{"formula": "SnAg₂Sc", "sg": "No. 59", "xc": "r2SCAN", "V_zz at the Sc nucleus [×10²¹ V/m²]": -1.23, "scandium electric field gradient (EFG) asymmetry parameter": 1, "size of the Sc NMR quadrupolar coupling C_Q [MHz]": 6.55, "highest ν_NQR(Sc) [MHz]": 1.25, "V_zz at the Ag nucleus [×10²¹ V/m²]": 3.52, "silver electric field gradient (EFG) asymmetry parameter": 0.27}
{"formula": "NiCoScSi₂", "sg": "No. 119", "xc": "r2SCAN", "nearest-neighbour bond length d(Co–Si) [Å]": 2.25, "nearest-neighbour bond length d(Ni–Si) [Å]": 2.25, "nearest-neighbour bond length d(Sc–Si) [Å]": 2.93}
{"formula": "Pd₆Bi₄O₁₉", "sg": "No. 197", "xc": "r2SCAN", "Bi 6s PDOS at E_F (states/eV/Bi atom)": 0.24, "Bi 6p PDOS at E_F (states/eV/Bi atom)": 0.096, "Pd 4d PDOS at E_F (states/eV/Pd atom)": 0.62, "O 2p PDOS at E_F (states/eV/O atom)": 0.45}
{"formula": "Y₃P₂Te", "sg": "No. 194", "xc": "r2SCAN+rVV10", "remark": "metallic, and in good metals electrons carry most of the heat", "Pugh's ratio B/G": 1.48, "longitudinal sound velocity v_L [km s⁻¹]": 5.59, "transverse speed of sound [km s⁻¹]": 3.33, "v_m [km s⁻¹]": 3.69, "θ_D [K]": 377, "κ_ph,min [W/(m·K)]": 0.80}
{"formula": "TlV2SbO8", "sg": "Pnma", "xc": "r2SCAN", "nearest-neighbour bond length d(V–O) [Å]": 1.60, "nearest-neighbour bond length d(Sb–O) [Å]": 1.96, "nearest-neighbour bond length d(Tl–O) [Å]": 2.68}
{"formula": "ordered RuBr₂.₅Cl₀.₅", "sg": "No. 38", "xc": "HSE06", "theoretical bandgap [eV]": 0.9}
{"formula": "Cd₄Na₃F₁₂", "sg": "No. 204", "xc": "r2SCAN", "ε′(633 nm)": 0.68, "optical dielectric constant (imaginary part, 633 nm)": 0.59}
{"formula": "LiTl2PSe4", "sg": "I-4", "xc": "r2SCAN+rVV10", "CBM effective mass [m0]": 0.88}
{"formula": "CrTlSeO₆", "sg": "No. 149", "xc": "r2SCAN", "number of electrons in occupied 6s states per Tl atom": 0.8, "occupied Tl 6s band centre relative to E_F [eV]": -6.64, "number of electrons in occupied 6p states per Tl atom": 0.7, "occupied Tl 6p band centre relative to E_F [eV]": -4.99, "number of electrons in occupied 3d states per Cr atom": 4.1, "occupied Cr 3d band centre relative to E_F [eV]": -2.17}
{"formula": "Np₂CsO₇", "sg": "No. 6", "xc": "r2SCAN+U", "average QTAIM atomic volume of Cs [Å^3]": 33.7, "average QTAIM atomic volume of Np [Å^3]": 14.5, "average QTAIM atomic volume of O [Å^3]": 15.9}
{"formula": "CsH₅I₂O₆F₄", "sg": "No. 14", "xc": "r2SCAN", "elastic shear modulus [GPa]": 10.6, "elastic modulus [GPa]": 26.8, "Poisson's ratio (μ)": 0.27, "calculated density [g/cm^3]": 3.78, "hydrostatic bulk modulus [GPa]": 18.5, "universal anisotropy index A^U": 0.62}
{"formula": "Ac₂SbH₃", "sg": "No. 12", "xc": "r2SCAN", "effective electron mass at 3° to the ab-plane normal [m0]": 0.36, "electron effective mass along the b axis [m0]": 0.42, "effective mass m_n* for electrons 3° away from the a axis [m0]": 0.68}